Simulation summary

Crystal; Symmetry; System; Theory; Remark; Result
amorphous SiO2 with 4.1 OH per nm²; -; "tricarbonyl(1,3-cyclohexadiene)ruthenium adsorbed on a full inhibitor layer of butylphosphonic acid (bound by BuPO3H2 + OH* → PC4H10O3* + H2O; 3.4 per nm²), 1.45 nm² cell"; ωB97M-V//r2SCAN+rVV10; "not checked against measurements; one patch of a glass that a learned potential made; the slab has a lower form"; molecular adsorption energy (negative if bound) -0.83 eV
the aqueous reaction H2O2 + Sb(OH)2(OSb(OH)2) → Sb(OH)2(OOH) + Sb(OH)3; -; undissociated molecules at 1 mol/L in pure water, no explicit solvent; PBE0-D3(BJ)/SMD//B3LYP-D4; checked against only a few measurements; Gibbs energy of reaction at 25 °C 6.7 kJ/mol
gas-phase reaction BCl3(py) → BCl3 + pyridine; -; py: pyridine; ωB97M(2)//PBE0-D3(BJ); this method missed its lab check; bond dissociation enthalpy at 298 K 114.4 kJ/mol
Ru(0001) surface covered by disordered RuO2 with 3.8 OH/nm² (Ru native-oxide model); -; "reaction O-H* + Ru(EtCp)2 → O-Ru(EtCp)* + EtCpH (Ru(EtCp)2 = bis(ethylcyclopentadienyl)ruthenium) at a full inhibitor layer of (dimethylamino)trimethylsilane (bound by SiMe3(NMe2) + H* → SiC3H9* + C2H7N; 2.5 per nm²), supercell area of 1.57 nm²"; optB88-vdW//r2SCAN+rVV10; "not checked against measurements; a surface atom is drawn up, over an unknown barrier; its electronic state is in doubt; one patch of a glass that a learned potential made"; "reaction energy (from the separated reactants to the adsorbed products) 1.48 eV; reaction energy (from the separated reactants to the separated products) 1.65 eV"
C-type yttrium oxide; -; copper substitutional on yttrium, charge-state-specific ground-state geometry; HSE06; "the supercell may bias an open shell's anisotropy; not checked against measurements"; "slope of the formation energy with tensile biaxial strain in the (001) plane (charge 0) 117 meV/%; slope of the formation energy with tensile strain under uniaxial stress along [110] (charge 0, minimum over orientations) 32 meV/%; slope of the formation energy with tensile strain under uniaxial stress along [110] (charge 0, maximum over orientations) 62 meV/%"
pentatungsten trisilicide; I4/mcm, tetragonal; off-center O on the W site, W site, Wyckoff 4b; RPBE + defect scattering theory; "not checked against measurements; spin-orbit coupling would change it"; residual resistivity in the dilute limit (averaged over directions) 57.2 μΩ cm per at.%
gas-phase dissociation SnMe(NMe2)2⁻ → Sn(NMe2)2⁻ + CH3; -; -; ωB97M-V//ωB97X-D3(BJ); not checked against measurements; dissociation energy at 0 K 2.50 eV
diamond cubic silicon; -; defect pair of a fluorine interstitial defect and arsenic at a substitutional site, charge +1, spin 1/2, about Cs symmetry, nucleus: Si with 1 F at 1.84 Å, 2 Si at 2.32 Å and 1 As at 2.40 Å, with the most spin; HSE06; "this charge is never the stable one; probably depends on the cell's size; the isotropic part lacks core polarization"; "isotropic ²⁹Si hyperfine coupling a -163 MHz; axial ²⁹Si hyperfine coupling b (A∥ = a + 2b) -25.1 MHz"
polar orthorhombic (Pca21) ZrO2 with Sr on 3.12% of the cation sites and compensating vacancies on 1.56% of the O sites; -; (111) film at -2% biaxial strain, one quasi-random Zr31SrO63 cell, uniform polarization reversal with oxygen crossing the cation planes, through Pbcm; PBEsol; "the same calculation in r2SCAN+rVV10 missed its lab check; real films switch at far lower fields"; "intrinsic coercive field from the path's steepest slope (forward) 14.5 MV/cm; intrinsic coercive field from the path's steepest slope (backward) 16.8 MV/cm"
gas-phase ion-pair formation e⁻ + TiCp(OMe)2 → Ti(OMe)2⁺ + Cp⁻ + e⁻; -; -; ωB97M-V//ωB97X-D3(BJ); not checked against measurements; thermochemical threshold energy at 0 K 8.59 eV
non-crystalline InGaZnO4 formed by cooling at 270 kelvin per picosecond; -; "O atom (bonded to 1 In and 2 Ga; 3.17 Å from the defect) at an O vacancy holding one H (charge -1; as H on metal; the missing O was bonded to 2 In and 1 Ga; nearest metals In at 1.8 Å, Ga at 2.1 Å, In at 2.4 Å, In at 3.5 Å and Ga at 3.5 Å)"; HSE06 on r2SCAN geometries; "such values missed their lab check; a learned potential made the glass; it may ionize in a larger cell; metals trap two of the electrons, and in HSE06 such forms are almost never as stable as charge +1"; quadrupole coupling C_Q of ¹⁷O 5.33 MHz
rock-salt TiN; Fm-3m; Sn on Ti's site; PBEsol; not checked against measurements; "relaxation volume 7.0 Å³; slope of the formation energy with tensile biaxial strain in the (001) plane -210 meV/%; slope of the formation energy with tensile strain under uniaxial stress along [100] -87 meV/%"